At the LDA level, MgScS2 in R-3m (remark: doubtful: it includes the strain energy of another functional's geometry) shows an energy of formation of -1.8 eV per atom.